Calculated properties

We ran HSE06 hybrid DFT on H_{i}^× in ordered CdS0.875Se0.125 (space group R3m) (48 atoms per supercell, pure elements as reference) (remark: doubtful: it includes the strain energy of another functional's geometry) and found that its formation energy is 2.1 eV.
We ran GGA-PBEsol on a neutral Sc interstitial in Sc6Sn2N (space group Fm-3m) (36-atom cell, from the pure elements) and found that its formation energy is 4.2 eV.
When W_{i}^× in NbWS2Se2 (space group P3m1) (48 atoms per supercell, pure elements as reference) is calculated with rVV10, the formation energy is 5.0 eV.
When Vac_{Ge}^× in Ti5Ge2Sb (space group I4/mcm) (32 atoms per supercell, pure elements as reference) is calculated with r2SCAN+D3(BJ)-ATM, the formation energy is 3.5 eV.
We ran MACE-MPA-0 (machine-learned potential) on Vac_{U}^× in UPdGa (space group P31m) (27 atoms per supercell, pure elements as reference) and found that its formation energy is 1.6 eV.
We ran HSE06 hybrid DFT on a neutral In vacancy (12-fold site) in Pd5In6 (space group C2/m) (33-atom cell, Pd-rich) (remark: doubtful: it includes the strain energy of another functional's geometry) and found that its formation energy is 0.3 eV.
When a neutral Pt vacancy in PtAu7 (space group Fm-3m) (32-atom cell, Au-rich) is calculated with r2SCAN+SOC (remark: doubtful: it includes the strain energy of another functional's geometry), the formation energy is 0.8 eV.
We ran GGA-PBEsol on Vac_{Ru}^× in Ba2RuH6 (space group Fm-3m) (36 atoms per supercell, pure elements as reference) and found that its formation energy is 6.0 eV.
When Vac_{Ni}^× in La2Ni (space group C2/m) (30-atom supercell, La-rich conditions) is calculated with r2SCAN meta-GGA (remark: doubtful: it includes the strain energy of another functional's geometry), the formation energy is 0.2 eV.
When a neutral Sn vacancy in TlSnCl3 (space group R-3) (30-atom cell, from the pure elements) is calculated with r2SCAN+rVV10, the formation energy is 0.9 eV.
When Vac_{Se}^× in ordered Mg0.25Cd0.5Zn0.25Se (space group P-42m) (32 atoms per supercell, pure elements as reference) is calculated with PET-OMat-S+D3(BJ) (machine-learned potential), the formation energy is 2.8 eV.
When Vac_{Se}^× (site 3 of 5) in ordered MoS0.25Se1.25Te0.5 (space group P1) (24 atoms per supercell, pure elements as reference) is calculated with DFT-LDA (remark: doubtful: it includes the strain energy of another functional's geometry), the formation energy is 3.5 eV.
When Sr_{La}^× (site 2 of 3) in SrLa5In6 (space group Immm) (24 atoms per supercell, pure elements as reference) is calculated with r2SCAN meta-GGA, the formation energy is 0.3 eV.
When a neutral Ge vacancy (site 1 of 6) in SnGe11 (space group P-4m2) (24-atom cell, Ge-rich) is calculated with AM05+SOC (remark: doubtful: it includes the strain energy of another functional's geometry), the formation energy is 2.5 eV.
We ran r2SCAN+SOC on a neutral Mo-on-Nb antisite in NbMo5 (space group C2/m) (36-atom cell, Nb-rich) (remark: doubtful: it includes the strain energy of another functional's geometry) and found that its formation energy is 0.3 eV.
We ran GGA-PBEsol on Ti_{i}^× in TiVInC (space group P6_3mc) (32 atoms per supercell, pure elements as reference) and found that its formation energy is 5.5 eV.